First-principles data

triclinic intermetallic HfCu8In3 (P1, no. 1) by DFT-r2SCAN → density of states within about 0.4 eV of the Fermi level 0.260 states/eV per atom
monoclinic tantalum molybdenum aluminum nitride Ta2MoAlN2 (P21/m, no. 11) by DFT-HSE06 → density of states within about 0.4 eV of the Fermi level 0.297 states/eV per atom
tetragonal intermetallic AgSn(110) slab (I4/m, no. 87), 15.0-Å-thick slab by DFT-r2SCAN → work function 4.29 eV
Cs2InCl5 (I4mm), neutral Cl vacancy (1-fold site), 32-atom cell by DFT-r2SCAN → net spin moment of the cell 0.999 μB, largest spin moment on one atom 0.331 μB
LaZrPd2Sb2 (P-3m1), (11-20) surface, 9.1 Å film by rev-vdW-DF2 (remark: doubtful: it includes the strain energy of another functional's geometry) → surface energy 1.23 J/m2
triclinic niobium tungsten molybdenum selenide Nb2WMoSe8 (P1, no. 1) by r2SCAN+rVV10 → lattice constant a 3.389 Å, lattice constant b 5.866 Å, lattice constant c 13.36 Å
monoclinic Sc2NO(001) slab (C2/c, no. 15), 11.1-Å-thick slab by BEEF-vdW (remark: doubtful: it includes the strain energy of another functional's geometry) → surface energy 1.24 J/m2
trigonal barium yttrium niobium oxide Ba3YNb2O9 (P-3m1, no. 164) by DFT-r2SCAN → density of states within about 0.4 eV of the Fermi level 0.232 states/eV per atom
monoclinic Zn2SeTe (Cm, no. 8), neutral missing tellurium atom (site 1 of 3), periodic cell with 36 atoms by DFT-HSE06 → calculated widest gap near the Fermi level 1.882 eV, calculated gap between filled and empty levels 1.882 eV; vs expt.: undoped ZnSe0.5Te0.5 (alloy, F-43m): band gap = 2.3 eV
monoclinic NaAg2Bi3ZrS8 (C2/m, no. 12) by mBEEF (remark: doubtful: it includes the strain energy of another functional's geometry) → energy of mixing from Ag3Bi3ZrS8 and Na3Bi3ZrS8 in the R-3m structure -0.152 meV/atom
tetragonal intermetallic ScPtAg (P4/nmm, no. 129) by DFT-r2SCAN → energy of formation -0.77 eV/atom
rhombohedral Ga3B2P3Sb2 (R3m, no. 160), aluminum replacing gallium (next to 3 P), 8.33% Al substitution by r2SCAN+SOC (remark: doubtful: differences from other cells or methods may come from unequal k-meshes, smearings or other settings) → density of states within about 0.4 eV of the Fermi level 0.104 states/eV per atom
tetragonal intermetallic La4Rh (I41/amd, no. 141), calcium replacing lanthanum, sublattice concentration 1/24 by DFT-HSE06 → substitution energy 0.20 eV
A15 Ta3Au (Pm-3n), Cu substituting for Au, 1 in 8 by DFT-r2SCAN → density of states within about 0.4 eV of the Fermi level 1.022 states/eV per atom
ZnGeO3 (Pnma), Te substituting for Zn, 1 in 8 by DFT-HSE06 → calculated widest gap near the Fermi level 2.827 eV, calculated gap between filled and empty levels 2.827 eV
Ru3Ir3Co (R3m) by PET-OMat-S (machine-learned potential) → shear modulus (Hill average) 183.9 GPa, Young's modulus (Hill average) 454.1 GPa, elastic constant C11 576.9 GPa, elastic constant C12 167.4 GPa, elastic constant C13 125.8 GPa, elastic constant C33 577.3 GPa
cubic magnesium indium nitride Mg6In2N (Fm-3m, no. 225) by r2SCAN+D3(BJ)-ATM+SOC → energy of formation -0.33 eV/atom
cubic ZnO2, arsenic replacing zinc, sublattice concentration 1/16 by PBEsol+D3(BJ) → net spin moment of the cell 0.996 μB, largest spin moment on one atom 0.066 μB
Pb3SnSSe3 (Amm2), neutral Se interstitial, 32-atom cell, from the pure elements by AM05 (remark: doubtful: it includes the strain energy of another functional's geometry) → defect formation energy 1.23 eV
trigonal ScTeI (P3m1, no. 156), 2D sheet, 2 layers thick by HSE06+D3(BJ) → calculated band gap 1.36 eV
cubic intermetallic LaYAgCu (F-43m, no. 216) by DFT-PBEsol → lattice constant a 7.204 Å
monoclinic intermetallic Pd2Pt5Au3Ag (Cm, no. 8) by DFT-PBEsol → volume 15.7 Å³/atom
Ga2Al3N5 (I4/mmm), (110) surface, 8.2 Å film by DFT (LDA) → ionization energy 4.76 eV
cubic intermetallic ZrTiMoPd (F-43m, no. 216), neutral missing molybdenum atom, periodic cell with 32 atoms by DFT-r2SCAN → density of states within about 0.4 eV of the Fermi level 0.658 states/eV per atom
La3InGe (Fmmm), (110) surface, 11.6 Å film by r2SCAN+D3(BJ)-ATM (remark: doubtful: it includes the strain energy of another functional's geometry) → surface energy 1.20 J/m2
tetragonal intermetallic Zr4CoGa(101) slab (P4/mcc, no. 124), 8.3-Å-thick slab by DFT-r2SCAN → work function 3.60 eV
Pd3Cu2 (P4/mmm), (001) surface, 9.0 Å film by DFT-r2SCAN → mean distance to the nearest neighbour 2.601 Å, distance between the film's outermost nuclei 6.969 Å, shortest distance between two atoms 2.596 Å
Zr3AlC2 MAX phase, calcium replacing zirconium (6-fold site), sublattice concentration 1/18 by DFT-r2SCAN → substitution energy 3.49 eV
L12 Pt3In (Pm-3m, no. 221) by r2SCAN+rVV10 → density of states within about 0.4 eV of the Fermi level 0.642 states/eV per atom
trigonal intermetallic NiAl5(11-20) slab (P-3m1, no. 164), 4.2-Å-thick slab by DFT-r2SCAN → surface energy 1.30 J/m2
cubic cesium potassium molybdenum fluoride Cs2KMoF6 (Fm-3m, no. 225), neutral missing cesium atom, periodic cell with 30 atoms by DFT-r2SCAN → net spin moment of the cell 8 μB, largest spin moment on one atom 1.929 μB
tetragonal neptunium ruthenium silicide NpRu2Si2(100) slab (I4/mmm, no. 139), 6.2-Å-thick slab by DFT-PBEsol → mean distance to the nearest neighbour 2.482 Å, distance between the film's outermost nuclei 4.165 Å, shortest distance between two atoms 2.287 Å